DFT results

* AgGaP₂Se₆ [P3̄1c, #163], Cd_{Ga}, 1 out of 4: LDA calculated gap between the highest occupied and lowest unoccupied levels 0.000 eV